DFT-PBEsol run on In2H2Cl3F [Fmmm, no. 69] finished: formation energy = -0.85 eV per atom
DFT-PBEsol run on ordered Hf0.5Ti0.5C [P4/mmm, no. 123] finished: formation energy = -0.88 eV per atom
DFT-r2SCAN run on AgW3 [Fm-3m, no. 225] (remark: doubtful: it includes the strain energy of another functional's geometry) finished: formation energy = 0.73 eV per atom
PET-OMat-S+D3(BJ) (machine-learned potential) run on HfSi2N4 [Pm, no. 6] finished: formation energy = -1.23 eV per atom
SevenNet-0 (machine-learned potential) run on Sn2SSe2Te [Pm, no. 6], sheet, 1-layer slab (remark: doubtful: it includes the strain energy of another functional's geometry) finished: formation energy = -0.31 eV per atom
DFT-r2SCAN run on BaSr2Ti3O9 [P-3m1] finished: formation energy = -3.48 eV per atom
DFT-PBE run on ordered Sn0.375Si0.625 [P-43m, no. 215] finished: formation energy = 0.15 eV per atom
DFT-PBEsol run on TiMoAl4 [C2/m, no. 12] finished: formation energy = -0.32 eV per atom
SevenNet-0 (machine-learned potential) run on nordenskiöldine (CaB2SnO6) finished: formation energy = -2.46 eV per atom
DFT-PBE run on Fe2As [P-62m] finished: formation energy = -0.07 eV per atom
DFT-PBE run on MgCd2ZnO4 [Amm2, no. 38] finished: formation energy = -1.48 eV per atom
DFT-PBE run on Li2N2S3O3 [C2, no. 5] (remark: doubtful: it includes the strain energy of another functional's geometry) finished: formation energy = -0.37 eV per atom
rev-vdW-DF2 run on Hf2Ta3 [C2/m, no. 12] finished: formation energy = 0.11 eV per atom
DFT-r2SCAN run on alpha-cristobalite GeO2 [P41212, no. 92] finished: formation energy = -1.75 eV per atom [measured: GeO2 (hexagonal, P3121): formation enthalpy -551 kJ/mol (298 K)]
PET-OMAD-S (machine-learned potential) run on WMo3N2 [Imm2] finished: formation energy = -0.38 eV per atom
MACE-MPA-0 (machine-learned potential) run on ZrTiSn2S8, sheet finished: formation energy = -0.83 eV per atom